First-principles data

Within DFT (r2SCAN), the (010) face of Ti2HfCN2 (space group Immm, #71) (4.4 Å film) is found to have a mean distance to the nearest neighbour of 2.114 Å, a distance between the film's outermost nuclei of 2.260 Å and a shortest distance between two atoms of 2.090 Å.
The (010) face of BiSbSeTe2 (space group Cm, #8) (8.5 Å film) was studied in DFT (PBEsol), where its mean distance to the nearest neighbour equals 2.760 Å, its distance between the film's outermost nuclei equals 6.546 Å and its shortest distance between two atoms equals 2.605 Å.
The (100) face of MnFeB2 (space group Pmn2_1, #31) (5.9 Å film) was studied in DFT (PBEsol), where its mean distance to the nearest neighbour equals 1.913 Å, its distance between the film's outermost nuclei equals 4.437 Å and its shortest distance between two atoms equals 1.750 Å.
A nanosheet of TiRhCl6 (space group C2, #5) (2 layers) was studied in PBE+D3(BJ), where its mean distance to the nearest neighbour equals 2.338 Å, its height between the outermost atoms equals 8.909 Å and its mean spacing of the layers equals 5.878 Å.